{"formula": "triclinic H₅P₃O₁₀", "sg": "P-1", "xc": "r2SCAN meta-GGA", "remark": "doubtful: it includes the strain energy of another functional's geometry", "formation energy per atom [eV atom⁻¹]": -1.75}
{"formula": "orthorhombic TiSe (titanium selenide)", "sg": "Pnma", "case": "(100) surface plane, 16.0 Å film", "xc": "DFT-LDA", "remark": "doubtful: the cells may differ in a second way, such as a distortion that only some of them made, so their differences needn't come from the stated change", "work function φ [eV]": 5.00}